* CrVCo4Al2 [No. 166]: GGA-PBEsol volumetric mass density 7.174 g/cc, ⟨dNN⟩ 2.431 angstrom, lattice constant a 4.007 angstrom, unit-cell parameter c 19.61 angstrom, average nearest-neighbor distance at the 8-coordinate V site 2.436 angstrom
* Fe5PtNi6 [No. 65]: GGA-PBEsol volumetric mass density 10.23 g/cc, ⟨dNN⟩ 2.472 angstrom, lattice constant a 3.533 angstrom, lattice constant b 10.64 angstrom, unit-cell parameter c 7.139 angstrom, average nearest-neighbor distance at the 12-coordinate Pt site 2.546 angstrom
* MnPtGe [No. 194]: GGA-PBEsol volumetric mass density 12.35 g/cc, ⟨dNN⟩ 2.559 angstrom, lattice constant a 4.280 angstrom, unit-cell parameter c 5.467 angstrom, average nearest-neighbor distance at the 11-coordinate Pt site 2.711 angstrom
* NdCuCoP2 [No. 119]: GGA-PBEsol volumetric mass density 7.588 g/cc, ⟨dNN⟩ 2.421 angstrom, lattice constant a 3.851 angstrom, unit-cell parameter c 9.701 angstrom, average nearest-neighbor distance at the 16-coordinate Nd site 3.036 angstrom
* CuMoO4 [No. 15]: rVV10 volumetric mass density 5.097 g/cc, ⟨dNN⟩ 1.848 angstrom, lattice constant a 6.561 angstrom, lattice constant b 12.67 angstrom, unit-cell parameter c 4.770 angstrom, β (conventional cell) 132.7 deg
* Cs2MnF4 [I4/mmm]: r²SCAN volumetric mass density 4.783 g/cc, ⟨dNN⟩ 2.390 angstrom, lattice constant a 4.336 angstrom, unit-cell parameter c 14.65 angstrom, average nearest-neighbor distance at the 6-coordinate Mn site 2.142 angstrom [expt.: a = 4.31, c = 14.63 Å (tetragonal, high-temperature form, X-ray powder diffraction)]
* SrAsP2 [No. 2]: HSE volumetric mass density 3.962 g/cc, ⟨dNN⟩ 2.434 angstrom, lattice constant a 4.641 angstrom, lattice constant b 6.824 angstrom, unit-cell parameter c 7.021 angstrom, average nearest-neighbor distance at the 10-coordinate Sr site 3.330 angstrom
* TiAu4Zn3 [I4/mmm]: GGA-PBEsol volumetric mass density 13.62 g/cc, ⟨dNN⟩ 2.683 angstrom, lattice constant a 6.426 angstrom, unit-cell parameter c 12.18 angstrom
* B20 CrSi, -3% [110] uniaxial strain: r²SCAN volumetric mass density 5.701 g/cc, ⟨dNN⟩ 2.276 angstrom, shortest Cr–X distance (X in the first shell) 2.257 angstrom, distance from Cr to its farthest first-shell neighbor 2.830 angstrom, average lateral strain 0.795 % [expt.: unstrained CrSi (cubic, P213): density = 5.43 g/cm³ (theoretical density)]
* Fe2Co3Zn [No. 164]: GGA-PBEsol volumetric mass density 8.899 g/cc, ⟨dNN⟩ 2.399 angstrom, lattice constant a 3.960 angstrom, unit-cell parameter c 9.727 angstrom, average nearest-neighbor distance at the 8-coordinate Zn site 2.442 angstrom
* ZrTi5AlAs2 [No. 38]: r²SCAN volumetric mass density 5.459 g/cc, ⟨dNN⟩ 2.625 angstrom, lattice constant a 3.663 angstrom, lattice constant b 12.01 angstrom, unit-cell parameter c 7.014 angstrom, average first-shell bond length around the Ti site 2.922 angstrom
* Co2AgCu [No. 99]: GGA-PBEsol volumetric mass density 9.792 g/cc, ⟨dNN⟩ 2.457 angstrom, lattice constant a 2.636 angstrom, unit-cell parameter c 7.059 angstrom, average nearest-neighbor distance at the 12-coordinate Ag site 2.693 angstrom
* Sn2AlTaO6 [No. 148]: r2SCAN+rVV10 volumetric mass density 5.918 g/cc, ⟨dNN⟩ 1.959 angstrom, lattice constant a 5.051 angstrom, unit-cell parameter c 41.26 angstrom, average nearest-neighbor distance at the 3-coordinate Sn site 2.138 angstrom
* VWIr10 [No. 44]: r²SCAN volumetric mass density 20.91 g/cc, ⟨dNN⟩ 2.687 angstrom, lattice constant a 8.239 angstrom, lattice constant b 8.737 angstrom, unit-cell parameter c 4.758 angstrom, average nearest-neighbor distance at the 12-coordinate W site 2.733 angstrom
* Pb5S2SeTe2 [No. 166]: r²SCAN volumetric mass density 7.862 g/cc, ⟨dNN⟩ 3.084 angstrom, lattice constant a 4.411 angstrom, unit-cell parameter c 53.95 angstrom, average nearest-neighbor distance at the 6-coordinate Pb site 3.120 angstrom
* LiTaF6 [P42/mcm]: GGA-PBEsol volumetric mass density 5.112 g/cc, ⟨dNN⟩ 1.937 angstrom, lattice constant a 4.702 angstrom